First-principles data

Within RPBE, In on Ta's site next to a vacancy of Ta in theta-TaN [P-6m2] (in the lowest form on its migration path) (remark: a rival form or path lies close; not checked against measurements) is found to have a P$_{min}$, lowest principal value of the elastic dipole tensor P$_{ij}$ (P > 0 for expansion) of -10.5 eV, a P$_{2}$, elastic dipole tensor eigenvalue with P$_{1}$ ≤ P$_{2}$ ≤ P$_{3}$ (positive for expansion) of 6.3 eV and an elastic dipole tensor, max. principal value (> 0 for expansion) of 8.7 eV.
wurtzite AlN with Ca on 12.5% of the cation sites and Si on 12.5% of the cation sites (stress-free, one quasi-random Al36Ca6Si6N48 cell, single domain) was studied in r2SCAN+rVV10, where its clamped-ion e33 equals -0.44 C/m², its e33, ionic part equals 1.85 C/m² and its frozen-ion elastic constant C33 equals 442 GPa.
Within LDA, yttrium-doped wurtzite Al$_{0.67}$Sc$_{0.33}$N (8.33% of cation sites) ((0001) film, +1% biaxial strain, one Al$_{28}$Sc$_{16}$Y$_{4}$N$_{48}$ SQS) (remark: the same calculation in r2SCAN+rVV10 missed its lab check) is found to have a thickness-mode electromechanical coupling coefficient kt² of 34.0 %.
Within rev-vdW-DF2//r2SCAN+rVV10, the reaction 1/2 S2(g) → S(surface) on S adsorbed on clean RuAl(110), coverage 8.0 nm⁻² (1.00 nm² supercell) (remark: r2SCAN+rVV10 missed its lab check; r2SCAN+rVV10's magnetism here may be an artefact) is found to have a cumulative average reaction energy up to this coverage, starting from zero of -2.69 eV and a mean differential reaction energy over the coverage step from 4.0 per nm² to this coverage of -2.39 eV.